Relaxed structures from a DFT study of the reaction O-SiMe(OMe)2* + H2O → O-SiMe(OH)(OMe)* + MeOH (co-reactant's ligand exchange; following O-H* + SiMe(OMe)3 → O-SiMe(OMe)2* + MeOH; the grafted Si is bonded to one O of the surface) on α-cristobalite SiO2(101) with 4.9 single silanols per nm²

They can include metastable forms, forms that only their symmetry keeps from distorting, and reference structures, such as a clean host or a free molecule. Many lattices were held, and may come from another functional. Learned potentials proposed many of the starting structures, and made any amorphous part.

A slab (3 C, 24 H, 66 O and 33 Si atoms), relaxed in r2SCAN+rVV10 with the first 40 atoms held:
126
Lattice="12.8567 0 0 -2.0524 12.6918 0 0 0 25" pbc="T T F"
H 7.08 2.814 6
H 3.353 5.987 6
H -0.375 9.16 6
H 8.755 12.333 6
H 1.73 0.184 6.474
H 10.859 3.357 6.474
H 7.132 6.53 6.474
H 3.405 9.703 6.474
O 5.86 1.102 7.332
O 2.133 4.275 7.332
O 11.262 7.448 7.332
O 7.535 10.621 7.332
Si 6.589 2.542 7.355
Si 2.862 5.715 7.355
Si -0.866 8.888 7.355
Si 8.264 12.061 7.355
Si 2.254 0.295 7.843
O 9.267 0.518 7.774
Si 11.383 3.467 7.843
O 5.539 3.691 7.774
Si 7.656 6.64 7.843
O 1.812 6.864 7.774
Si 3.929 9.813 7.843
O 10.941 10.037 7.774
O 0 2.816 7.898
O 9.129 5.989 7.898
O 5.402 9.162 7.898
O 1.675 12.335 7.898
Si 5.232 0.017 8.345
O 2.383 1.84 8.29
Si 1.505 3.19 8.345
O 11.512 5.013 8.29
Si 10.634 6.363 8.345
O 7.785 8.186 8.29
Si 6.907 9.536 8.345
O 4.058 11.358 8.29
O 7.806 2.577 8.414
O 4.078 5.75 8.414
O 0.351 8.923 8.414
O 9.481 12.096 8.414
Si 10.774 11.238 8.848
Si 9.109 1.72 8.853
O 10.409 2.679 8.865
Si 5.379 4.893 8.855
O 6.682 5.848 8.865
Si 1.651 8.066 8.855
O 2.954 9.021 8.867
O -0.772 12.185 8.869
O 5.235 0.62 9.846
O 1.534 3.84 9.817
O 10.671 7.011 9.82
O 6.94 10.178 9.822
O 10.503 10.665 10.332
O 8.945 1.15 10.355
O 5.194 4.327 10.359
O 1.46 7.499 10.358
O 0.148 2.115 11.225
O 9.215 5.325 11.207
O 5.475 8.511 11.222
Si 4.613 0.394 11.321
Si 0.882 3.561 11.26
Si 9.997 6.743 11.254
Si 6.27 9.925 11.261
O 1.757 11.676 11.337
O -0.175 4.736 11.601
O 8.969 7.939 11.595
O 5.262 11.135 11.603
O 3.612 1.613 11.67
Si 11.038 10.823 11.848
Si 9.432 1.364 11.888
Si 5.676 4.537 11.894
Si 1.927 7.681 11.899
O -0.353 10.159 11.945
O 10.908 0.762 12.142
O 7.151 3.928 12.134
O 3.41 7.093 12.134
O 9.537 2.93 12.27
O 5.794 6.105 12.274
O 2.018 9.237 12.332
O -1.655 12.376 12.271
O 5.797 0.406 12.423
Si 12.467 1.093 12.373
O 2.047 3.619 12.375
Si 8.699 4.304 12.364
O 11.155 6.751 12.385
Si 4.955 7.48 12.366
O 7.428 9.928 12.391
Si 1.141 10.594 12.373
Si -0.391 5.87 12.74
Si 8.74 9.054 12.748
O 8.383 0.582 12.831
Si 3.36 2.763 12.791
O 0.89 6.854 12.83
O 10.019 10.044 12.838
Si 5.079 12.25 12.77
O 4.637 3.759 12.855
O -0.127 1.783 13.829
O 8.93 5.018 13.815
O 5.17 8.193 13.823
O 1.133 11.222 13.848
H 0.802 1.8 14.115
O 2.966 2.127 14.224
H 9.838 4.974 14.15
O -0.752 5.155 14.16
H 6.076 8.158 14.166
O 8.39 8.318 14.159
H 5.02 10.564 14.223
O 4.908 11.523 14.21
H -0.38 4.278 14.316
H 8.712 7.414 14.273
H 3.52 1.412 14.624
H -1.272 12.08 15.149
H 3.194 9.514 15.158
O 4.334 0.178 15.405
Si 1.593 11.364 15.399
C 2.68 10.004 15.988
C -0.83 12.243 16.138
H 1.527 0.601 16.225
H 6.167 0.192 16.37
H 5.271 1.73 16.356
O 0.275 11.37 16.353
C 5.179 0.648 16.46
H 2.075 9.252 16.5
H 3.44 10.358 16.689
H -1.582 12.03 16.899
H 4.749 0.422 17.441

A slab (3 C, 24 H, 66 O and 33 Si atoms), relaxed in r2SCAN+rVV10 with the first 40 atoms held:
126
Lattice="12.8567 0 0 -2.0524 12.6918 0 0 0 25" pbc="T T F"
H 7.08 2.814 6
H 3.353 5.987 6
H -0.375 9.16 6
H 8.755 12.333 6
H 1.73 0.184 6.474
H 10.859 3.357 6.474
H 7.132 6.53 6.474
H 3.405 9.703 6.474
O 5.86 1.102 7.332
O 2.133 4.275 7.332
O 11.262 7.448 7.332
O 7.535 10.621 7.332
Si 6.589 2.542 7.355
Si 2.862 5.715 7.355
Si -0.866 8.888 7.355
Si 8.264 12.061 7.355
Si 2.254 0.295 7.843
O 9.267 0.518 7.774
Si 11.383 3.467 7.843
O 5.539 3.691 7.774
Si 7.656 6.64 7.843
O 1.812 6.864 7.774
Si 3.929 9.813 7.843
O 10.941 10.037 7.774
O 0 2.816 7.898
O 9.129 5.989 7.898
O 5.402 9.162 7.898
O 1.675 12.335 7.898
Si 5.232 0.017 8.345
O 2.383 1.84 8.29
Si 1.505 3.19 8.345
O 11.512 5.013 8.29
Si 10.634 6.363 8.345
O 7.785 8.186 8.29
Si 6.907 9.536 8.345
O 4.058 11.358 8.29
O 7.806 2.577 8.414
O 4.078 5.75 8.414
O 0.351 8.923 8.414
O 9.481 12.096 8.414
Si 10.774 11.238 8.848
Si 9.109 1.72 8.853
O 10.409 2.679 8.865
Si 5.379 4.893 8.855
O 6.681 5.848 8.865
Si 1.651 8.066 8.855
O 2.954 9.021 8.867
O -0.772 12.185 8.869
O 5.234 0.62 9.846
O 1.534 3.841 9.817
O 10.671 7.011 9.819
O 6.938 10.179 9.822
O 10.504 10.664 10.333
O 8.946 1.151 10.356
O 5.194 4.327 10.359
O 1.461 7.5 10.359
O 0.149 2.118 11.227
O 9.212 5.33 11.206
O 5.468 8.518 11.224
Si 4.611 0.399 11.322
Si 0.882 3.565 11.26
Si 9.995 6.747 11.253
Si 6.266 9.93 11.261
O 1.755 11.682 11.344
O -0.175 4.74 11.6
O 8.968 7.944 11.591
O 5.262 11.143 11.603
O 3.612 1.62 11.667
Si 11.038 10.825 11.849
Si 9.432 1.369 11.888
Si 5.677 4.54 11.893
Si 1.926 7.684 11.9
O -0.353 10.162 11.949
O 10.908 0.767 12.144
O 7.151 3.931 12.135
O 3.409 7.094 12.138
O 9.538 2.936 12.267
O 5.794 6.11 12.269
O 2.018 9.24 12.332
O -1.656 12.377 12.271
O 5.796 0.414 12.423
Si 12.468 1.096 12.374
O 2.047 3.625 12.375
Si 8.698 4.309 12.363
O 11.152 6.754 12.386
Si 4.954 7.483 12.367
O 7.426 9.931 12.391
Si 1.141 10.597 12.378
Si -0.393 5.874 12.74
Si 8.738 9.057 12.747
O 8.382 0.589 12.832
Si 3.36 2.768 12.79
O 0.887 6.858 12.83
O 10.016 10.047 12.839
Si 5.078 12.258 12.771
O 4.636 3.765 12.856
O -0.124 1.785 13.83
O 8.931 5.022 13.815
O 5.174 8.191 13.825
O 1.137 11.221 13.855
H 0.806 1.802 14.115
H 9.84 4.976 14.149
O 2.965 2.129 14.221
O -0.753 5.157 14.159
H 6.081 8.156 14.164
O 8.386 8.319 14.157
H 5.025 10.575 14.228
O 4.903 11.532 14.211
H -0.381 4.28 14.315
H 8.711 7.417 14.271
H 3.519 1.414 14.622
H 3.198 9.513 15.167
H -1.286 12.044 15.168
O 4.329 0.181 15.419
Si 1.596 11.363 15.407
C 2.689 10.007 15.997
C -0.832 12.226 16.147
H 1.52 0.587 16.21
H 6.132 0.2 16.439
H 5.232 1.736 16.397
O 0.279 11.362 16.364
C 5.139 0.653 16.498
H 2.088 9.257 16.517
H 3.452 10.368 16.691
H -1.573 12.023 16.921
H 4.681 0.425 17.467

A slab (3 C, 24 H, 66 O and 33 Si atoms), relaxed in r2SCAN+rVV10 with the first 40 atoms held:
126
Lattice="12.8567 0 0 -2.0524 12.6918 0 0 0 25" pbc="T T F"
H 7.08 2.814 6
H 3.353 5.987 6
H -0.375 9.16 6
H 8.755 12.333 6
H 1.73 0.184 6.474
H 10.859 3.357 6.474
H 7.132 6.53 6.474
H 3.405 9.703 6.474
O 5.86 1.102 7.332
O 2.133 4.275 7.332
O 11.262 7.448 7.332
O 7.535 10.621 7.332
Si 6.589 2.542 7.355
Si 2.862 5.715 7.355
Si -0.866 8.888 7.355
Si 8.264 12.061 7.355
Si 2.254 0.294 7.843
O 9.266 0.518 7.774
Si 11.383 3.467 7.843
O 5.539 3.691 7.774
Si 7.656 6.64 7.843
O 1.812 6.864 7.774
Si 3.929 9.813 7.843
O 10.942 10.037 7.774
O 0 2.816 7.898
O 9.129 5.989 7.898
O 5.402 9.162 7.898
O 1.675 12.335 7.898
Si 5.232 0.017 8.345
O 2.383 1.84 8.29
Si 1.505 3.19 8.345
O 11.512 5.013 8.29
Si 10.634 6.363 8.345
O 7.785 8.186 8.29
Si 6.907 9.536 8.345
O 4.058 11.358 8.29
O 7.806 2.577 8.414
O 4.078 5.75 8.414
O 0.351 8.923 8.414
O 9.48 12.096 8.414
Si 10.772 11.238 8.847
Si 9.11 1.721 8.852
O 10.409 2.68 8.864
Si 5.378 4.891 8.852
O 6.68 5.848 8.866
Si 1.652 8.066 8.854
O 2.954 9.022 8.868
O -0.772 12.183 8.87
O 5.246 0.62 9.849
O 1.537 3.843 9.815
O 10.683 7.015 9.818
O 6.915 10.176 9.827
O 5.191 4.293 10.343
O 10.488 10.664 10.328
O 8.957 1.153 10.355
O 1.467 7.497 10.359
O 0.168 2.111 11.231
O 9.22 5.331 11.191
Si 10.006 6.745 11.25
Si 4.624 0.383 11.321
Si 0.895 3.559 11.261
O 5.475 8.529 11.269
Si 6.272 9.942 11.287
O 1.761 11.667 11.313
O -0.162 4.732 11.607
O 8.98 7.939 11.591
O 3.616 1.598 11.675
O 5.279 11.156 11.655
Si 11.039 10.817 11.838
Si 9.451 1.378 11.883
Si 5.689 4.516 11.869
Si 1.939 7.676 11.898
O -0.352 10.145 11.902
O 10.923 0.765 12.14
O 7.166 3.908 12.105
O 3.417 7.081 12.144
O 5.806 6.087 12.21
O 9.572 2.947 12.256
Si 8.707 4.305 12.343
O 2.018 9.234 12.334
Si 1.134 10.586 12.335
O -1.642 12.367 12.262
O 5.781 0.374 12.448
Si 12.483 1.086 12.375
O 2.068 3.625 12.367
O 11.162 6.743 12.384
Si 4.969 7.457 12.379
O 7.457 9.936 12.387
Si -0.382 5.868 12.741
Si 8.755 9.05 12.749
O 8.391 0.628 12.83
Si 3.373 2.759 12.785
O 4.658 3.744 12.847
O 0.895 6.86 12.834
O 10.041 10.033 12.843
Si 5.103 12.278 12.822
O -0.106 1.769 13.832
O 8.916 5.027 13.796
O 1.091 11.228 13.816
O 5.176 8.066 13.87
H 0.825 1.797 14.111
H 9.817 4.978 14.147
H 6.087 8.257 14.137
O 2.966 2.14 14.224
O -0.73 5.158 14.168
H 8.663 7.374 14.225
O 8.419 8.306 14.159
H -0.378 4.27 14.309
O 5.068 11.654 14.302
H 3.501 1.422 14.63
H 4.373 11.041 14.602
H 2.265 8.423 15.034
Si 1.65 11.315 15.329
O 4.267 0.158 15.465
O 2.951 10.338 15.532
C 2.819 8.937 15.826
H 3.818 8.513 15.877
H 6.156 0.22 16.32
H -0.09 9.933 16.376
H -0.527 11.641 16.378
C 5.149 0.597 16.508
H 5.157 1.687 16.493
C 0.302 10.943 16.524
H 2.304 8.8 16.781
H 4.798 0.256 17.487
H 0.638 11.027 17.561

A slab (3 C, 26 H, 67 O and 33 Si atoms), relaxed in r2SCAN+rVV10 with the first 40 atoms held:
129
Lattice="12.8567 0 0 -2.0524 12.6918 0 0 0 25" pbc="T T F"
H 7.08 2.814 6
H 3.353 5.987 6
H -0.375 9.16 6
H 8.755 12.333 6
H 1.73 0.184 6.474
H 10.859 3.357 6.474
H 7.132 6.53 6.474
H 3.405 9.703 6.474
O 5.86 1.102 7.332
O 2.133 4.275 7.332
O 11.262 7.448 7.332
O 7.535 10.621 7.332
Si 6.589 2.542 7.355
Si 2.862 5.715 7.355
Si -0.866 8.888 7.355
Si 8.264 12.061 7.355
Si 2.254 0.294 7.843
O 9.266 0.518 7.774
Si 11.383 3.467 7.843
O 5.539 3.691 7.774
Si 7.656 6.64 7.843
O 1.812 6.864 7.774
Si 3.929 9.813 7.843
O 10.942 10.037 7.774
O 0 2.816 7.898
O 9.129 5.989 7.898
O 5.402 9.162 7.898
O 1.675 12.335 7.898
Si 5.232 0.017 8.345
O 2.383 1.84 8.29
Si 1.505 3.19 8.345
O 11.512 5.013 8.29
Si 10.634 6.363 8.345
O 7.785 8.186 8.29
Si 6.907 9.536 8.345
O 4.058 11.358 8.29
O 7.806 2.577 8.414
O 4.078 5.75 8.414
O 0.351 8.923 8.414
O 9.48 12.096 8.414
Si 9.111 1.722 8.85
Si 1.648 8.063 8.848
Si 10.777 11.238 8.849
O 10.409 2.68 8.865
Si 5.379 4.893 8.851
O 6.68 5.852 8.865
O 2.952 9.019 8.869
O -0.771 12.188 8.87
O 5.231 0.624 9.839
O 1.55 3.837 9.821
O 10.688 7.017 9.816
O 6.885 10.168 9.84
O 5.205 4.315 10.35
O 1.436 7.448 10.326
O 10.537 10.665 10.34
O 8.957 1.151 10.352
O 0.18 2.101 11.223
O 9.204 5.346 11.182
Si 10.009 6.749 11.245
Si 4.625 0.43 11.323
Si 0.905 3.55 11.266
O 5.469 8.543 11.33
Si 6.28 9.947 11.322
O 1.789 11.705 11.404
O 3.618 1.649 11.645
O -0.169 4.712 11.602
O 8.994 7.952 11.585
O 5.293 11.152 11.75
Si 9.477 1.393 11.87
Si 5.702 4.531 11.876
Si 1.932 7.63 11.853
Si 11.085 10.824 11.854
O -0.304 10.167 11.968
O 10.941 0.767 12.12
O 7.175 3.91 12.114
O 3.406 7.003 12.057
O 9.597 2.965 12.225
O 5.833 6.103 12.241
O 2.074 9.195 12.223
Si 8.719 4.312 12.336
O -1.618 12.374 12.279
O 5.838 0.493 12.385
Si 12.5 1.087 12.374
O 2.052 3.608 12.402
O 11.158 6.728 12.385
Si 4.925 7.43 12.372
O 7.481 9.934 12.405
Si 1.21 10.556 12.381
Si -0.384 5.85 12.734
O 8.428 0.66 12.842
Si 3.385 2.773 12.8
O 4.659 3.778 12.847
O 0.893 6.838 12.808
Si 8.788 9.053 12.756
O 10.072 10.036 12.843
Si 5.107 12.355 12.828
O -0.112 1.778 13.831
O 8.936 5.018 13.795
O 4.991 8.02 13.898
O 1.307 11.038 13.92
H 9.843 4.973 14.135
H 0.792 1.722 14.176
O 3.082 2.115 14.239
O -0.739 5.142 14.161
H 8.708 7.362 14.212
O 8.487 8.302 14.167
H -0.359 4.268 14.318
H 5.872 8.198 14.256
H -0.801 8.853 14.358
O 4.933 11.883 14.361
H 6.678 2.582 14.508
H 4.382 11.105 14.626
H 3.858 1.719 14.717
H 3.711 9.099 14.782
H 5.824 0.532 15.115
O 3.377 9.914 15.198
C -0.365 8.565 15.321
O 1.045 8.765 15.329
Si 1.764 10.223 15.28
O 5.32 1.296 15.451
C 6.222 2.408 15.488
H -0.551 7.503 15.49
H 5.64 3.286 15.765
H -0.854 9.139 16.116
H 7.007 2.244 16.232
C 1.413 11.303 16.72
H 1.983 12.235 16.663
H 0.352 11.568 16.752
H 1.67 10.796 17.654

A slab (3 C, 26 H, 67 O and 33 Si atoms), relaxed in r2SCAN+rVV10 with the first 40 atoms held:
129
Lattice="12.8567 0 0 -2.0524 12.6918 0 0 0 25" pbc="T T F"
H 7.08 2.814 6
H 3.353 5.987 6
H -0.375 9.16 6
H 8.755 12.333 6
H 1.73 0.184 6.474
H 10.859 3.357 6.474
H 7.132 6.53 6.474
H 3.405 9.703 6.474
O 5.86 1.102 7.332
O 2.133 4.275 7.332
O 11.262 7.448 7.332
O 7.535 10.621 7.332
Si 6.589 2.542 7.355
Si 2.862 5.715 7.355
Si -0.866 8.888 7.355
Si 8.264 12.061 7.355
Si 2.254 0.294 7.843
O 9.266 0.518 7.774
Si 11.383 3.467 7.843
O 5.539 3.691 7.774
Si 7.656 6.64 7.843
O 1.812 6.864 7.774
Si 3.929 9.813 7.843
O 10.942 10.037 7.774
O 0 2.816 7.898
O 9.129 5.989 7.898
O 5.402 9.162 7.898
O 1.675 12.335 7.898
Si 5.232 0.017 8.345
O 2.383 1.84 8.29
Si 1.505 3.19 8.345
O 11.512 5.013 8.29
Si 10.634 6.363 8.345
O 7.785 8.186 8.29
Si 6.907 9.536 8.345
O 4.058 11.358 8.29
O 7.806 2.577 8.414
O 4.078 5.75 8.414
O 0.351 8.923 8.414
O 9.48 12.096 8.414
Si 10.775 11.238 8.848
Si 9.109 1.721 8.85
O 10.41 2.678 8.865
Si 5.379 4.892 8.856
O 6.68 5.85 8.865
Si 1.649 8.065 8.852
O 2.955 9.018 8.868
O -0.773 12.187 8.869
O 5.254 0.664 9.817
O 1.556 3.815 9.834
O 10.684 7.012 9.818
O 6.891 10.159 9.842
O 1.439 7.482 10.345
O 10.518 10.661 10.333
O 8.948 1.148 10.352
O 5.197 4.322 10.357
O 0.162 2.094 11.235
O 9.228 5.316 11.187
O 1.826 11.636 11.233
Si 4.615 0.386 11.269
Si 0.916 3.527 11.284
Si 10.015 6.73 11.251
O 5.515 8.497 11.34
Si 6.297 9.917 11.324
O 3.569 1.561 11.629
O -0.13 4.711 11.629
O 8.989 7.922 11.602
O 5.294 11.112 11.744
Si 11.084 10.81 11.839
Si 9.462 1.367 11.873
Si 5.688 4.5 11.892
Si 1.934 7.66 11.876
O -0.298 10.163 11.913
O 10.926 0.738 12.116
O 7.174 3.905 12.11
O 3.406 7.03 12.073
O 9.579 2.933 12.252
Si 8.717 4.294 12.344
O 5.787 6.06 12.31
O 2.069 9.217 12.286
Si 1.21 10.587 12.311
O -1.626 12.358 12.276
O 5.809 0.466 12.353
Si 12.482 1.065 12.375
O 2.061 3.544 12.431
O 11.173 6.721 12.381
Si 4.93 7.425 12.41
O 7.503 9.933 12.402
Si -0.367 5.857 12.748
O 8.413 0.608 12.833
Si 3.388 2.681 12.791
O 4.664 3.678 12.835
O 0.902 6.855 12.83
Si 8.798 9.038 12.761
O 10.093 10.009 12.839
Si 5.075 12.327 12.793
O 1.29 11.3 13.745
O -0.141 1.744 13.84
O 8.935 5.013 13.796
O 4.996 8.055 13.916
H 9.839 4.966 14.142
H 0.763 1.681 14.183
O 3.092 1.986 14.227
O -0.724 5.16 14.18
H 8.712 7.369 14.242
O 8.488 8.306 14.181
H -0.354 4.284 14.342
H 5.881 8.196 14.276
O 4.777 11.786 14.296
H 3.645 1.24 14.533
H -0.815 9.27 14.638
H 3.955 12.232 14.693
H 3.998 10.522 14.971
H -0.156 7.744 15.26
H 3.142 9.176 15.269
Si 1.563 10.968 15.338
C -0.199 8.823 15.43
O 1.124 9.321 15.423
O 3.244 10.116 15.489
O 2.592 12.447 15.459
H -0.724 11.259 16.219
H -0.692 8.998 16.393
H 2.258 0.051 16.467
C 0.257 11.652 16.495
H 5.83 0.999 16.585
C 5.067 0.231 16.736
H 4.232 0.672 17.287
H 3.452 12.118 17.34
H 0.432 11.35 17.533

A slab (3 C, 26 H, 67 O and 33 Si atoms), relaxed in r2SCAN+rVV10 with the first 40 atoms held:
129
Lattice="12.8567 0 0 -2.0524 12.6918 0 0 0 25" pbc="T T F"
H 7.08 2.814 6
H 3.353 5.987 6
H -0.375 9.16 6
H 8.755 12.333 6
H 1.73 0.184 6.474
H 10.859 3.357 6.474
H 7.132 6.53 6.474
H 3.405 9.703 6.474
O 5.86 1.102 7.332
O 2.133 4.275 7.332
O 11.262 7.448 7.332
O 7.535 10.621 7.332
Si 6.589 2.542 7.355
Si 2.862 5.715 7.355
Si -0.866 8.888 7.355
Si 8.264 12.061 7.355
Si 2.254 0.294 7.843
O 9.266 0.518 7.774
Si 11.383 3.467 7.843
O 5.539 3.691 7.774
Si 7.656 6.64 7.843
O 1.812 6.864 7.774
Si 3.929 9.813 7.843
O 10.942 10.037 7.774
O 0 2.816 7.898
O 9.129 5.989 7.898
O 5.402 9.162 7.898
O 1.675 12.335 7.898
Si 5.232 0.017 8.345
O 2.383 1.84 8.29
Si 1.505 3.19 8.345
O 11.512 5.013 8.29
Si 10.634 6.363 8.345
O 7.785 8.186 8.29
Si 6.907 9.536 8.345
O 4.058 11.358 8.29
O 7.806 2.577 8.414
O 4.078 5.75 8.414
O 0.351 8.923 8.414
O 9.48 12.096 8.414
Si 5.376 4.887 8.848
Si 10.774 11.239 8.845
Si 9.109 1.72 8.851
O 10.409 2.679 8.864
O 6.678 5.845 8.866
Si 1.655 8.064 8.855
O 2.95 9.029 8.866
O -0.771 12.186 8.869
O 5.262 0.675 9.817
O 1.554 3.841 9.82
O 10.664 7.004 9.826
O 6.875 10.172 9.835
O 8.964 1.131 10.348
O 5.169 4.243 10.313
O 10.516 10.67 10.333
O 1.506 7.486 10.36
O 0.182 2.119 11.224
O 1.868 11.652 11.247
Si 4.641 0.412 11.275
Si 0.92 3.561 11.27
O 9.242 5.354 11.276
Si 10.031 6.765 11.291
Si 6.315 9.941 11.334
O 5.522 8.534 11.379
O -0.122 4.737 11.634
O 3.58 1.568 11.653
O 9.03 7.974 11.652
Si 5.724 4.458 11.819
Si -1.745 10.83 11.824
O 5.31 11.138 11.77
Si 9.494 1.371 11.862
Si 2.012 7.66 11.892
O -0.27 10.169 11.859
O 7.192 3.808 11.993
O 10.959 0.733 12.108
O 5.861 6.027 12.123
O 9.626 2.939 12.209
O 3.48 7.058 12.151
O -1.572 12.384 12.244
Si 8.701 4.261 12.347
O 2.096 9.227 12.308
Si 1.229 10.582 12.273
O 5.823 0.491 12.373
Si 12.511 1.079 12.355
O 2.082 3.59 12.397
O 11.222 6.76 12.389
Si 5.049 7.387 12.434
O 7.55 9.995 12.371
O 8.446 0.629 12.839
Si 3.404 2.735 12.769
O 4.701 3.694 12.821
Si -0.327 5.886 12.76
O 0.953 6.876 12.836
Si 8.834 9.108 12.8
Si 5.1 12.361 12.806
O 10.15 10.056 12.863
O 1.236 11.276 13.73
O -0.106 1.754 13.825
O 8.735 4.856 13.853
O 5.449 7.772 13.937
H 0.823 1.828 14.093
O 3.053 2.089 14.224
O -0.618 5.207 14.209
H 9.572 5.185 14.198
H -0.412 4.27 14.303
O 8.62 8.469 14.268
O 4.81 11.843 14.326
H 7.75 8.075 14.421
H 3.651 1.428 14.606
H 5.001 8.405 14.567
H 3.981 12.184 14.709
H 0.674 8.589 14.978
H 4.864 10.298 15.248
Si 1.219 11.36 15.335
H -0.868 12.639 15.521
O 2.325 12.558 15.634
O 4.585 9.469 15.681
H -1.147 10.913 15.696
H 3.632 9.603 15.832
C 1.138 8.748 15.957
O 1.842 10.002 16.008
C -0.465 11.726 15.967
H 1.862 7.95 16.126
H 0.374 8.714 16.737
H 5.304 1.186 16.902
C 4.691 0.288 16.974
H -0.493 11.83 17.055
H 3.777 0.524 17.527
H 3.193 12.196 17.496

A slab (3 C, 26 H, 67 O and 33 Si atoms), relaxed in r2SCAN+rVV10 with the first 40 atoms held:
129
Lattice="12.8567 0 0 -2.0524 12.6918 0 0 0 25" pbc="T T F"
H 7.08 2.814 6
H 3.353 5.987 6
H -0.375 9.16 6
H 8.755 12.333 6
H 1.73 0.184 6.474
H 10.859 3.357 6.474
H 7.132 6.53 6.474
H 3.405 9.703 6.474
O 5.86 1.102 7.332
O 2.133 4.275 7.332
O 11.262 7.448 7.332
O 7.535 10.621 7.332
Si 6.589 2.542 7.355
Si 2.862 5.715 7.355
Si -0.866 8.888 7.355
Si 8.264 12.061 7.355
Si 2.254 0.294 7.843
O 9.266 0.518 7.774
Si 11.383 3.467 7.843
O 5.539 3.691 7.774
Si 7.656 6.64 7.843
O 1.812 6.864 7.774
Si 3.929 9.813 7.843
O 10.942 10.037 7.774
O 0 2.816 7.898
O 9.129 5.989 7.898
O 5.402 9.162 7.898
O 1.675 12.335 7.898
Si 5.232 0.017 8.345
O 2.383 1.84 8.29
Si 1.505 3.19 8.345
O 11.512 5.013 8.29
Si 10.634 6.363 8.345
O 7.785 8.186 8.29
Si 6.907 9.536 8.345
O 4.058 11.358 8.29
O 7.806 2.577 8.414
O 4.078 5.75 8.414
O 0.351 8.923 8.414
O 9.48 12.096 8.414
Si 10.776 11.24 8.843
Si 9.11 1.721 8.853
O 10.41 2.678 8.864
Si 5.377 4.891 8.858
O 6.681 5.847 8.865
Si 1.645 8.064 8.851
O 2.954 9.015 8.87
O -0.771 12.186 8.869
O 5.259 0.622 9.849
O 1.546 3.859 9.805
O 10.69 7.014 9.817
O 6.923 10.131 9.851
O 1.385 7.49 10.337
O 10.516 10.669 10.329
O 8.963 1.155 10.359
O 5.197 4.311 10.357
O 0.209 2.092 11.198
Si 0.919 3.548 11.248
O 9.253 5.309 11.188
Si 4.662 0.352 11.326
Si 10.039 6.722 11.255
Si 6.324 9.891 11.332
O 1.855 11.608 11.306
O 5.532 8.486 11.371
O -0.159 4.693 11.616
O 9.013 7.912 11.618
O 3.624 1.531 11.708
O 5.338 11.114 11.703
Si -1.75 10.826 11.822
Si 9.486 1.37 11.88
Si 5.699 4.504 11.889
O 3.415 6.968 11.916
Si 1.944 7.611 11.85
O -0.29 10.147 11.875
O 10.963 0.759 12.113
O 7.186 3.899 12.089
O 9.59 2.934 12.273
O 2.104 3.611 12.338
Si 8.723 4.294 12.342
O 5.798 6.057 12.305
O 2.06 9.16 12.32
Si 1.21 10.53 12.322
O -1.586 12.373 12.258
O 5.835 0.36 12.444
Si 12.523 1.084 12.354
O 11.199 6.723 12.382
Si 4.897 7.403 12.409
O 7.526 9.905 12.427
Si -0.359 5.832 12.749
O 8.452 0.597 12.842
Si 3.384 2.725 12.785
O 4.69 3.678 12.849
O 0.933 6.802 12.831
Si 8.852 9.043 12.76
O 10.116 10.045 12.833
Si 5.149 12.268 12.826
O -0.08 1.785 13.806
O 8.92 5.031 13.791
O 1.185 11.175 13.801
O 4.777 7.957 13.901
H 0.85 1.823 14.09
H 9.821 4.993 14.146
O 2.929 2.14 14.224
O -0.718 5.125 14.174
H 8.65 7.364 14.221
O 8.685 8.331 14.221
H -0.395 4.223 14.301
O 5.097 11.658 14.327
H 5.446 8.471 14.43
H 3.437 1.409 14.647
H 4.326 11.155 14.663
H 6.252 10.284 15.063
H 7.271 9.112 15.171
Si 1.651 11.303 15.341
H 2.692 8.389 15.391
O 6.371 9.386 15.419
O 4.179 0.179 15.484
O 3.011 10.438 15.629
C 3.022 9.097 16.153
H -0.076 9.836 16.282
H -0.585 11.523 16.269
H 6.028 0.284 16.424
H 4.049 8.863 16.428
C 5.01 0.658 16.55
H 5.013 1.747 16.498
C 0.264 10.86 16.46
H 2.379 9.036 17.035
H 4.619 0.346 17.523
H 0.533 10.95 17.516
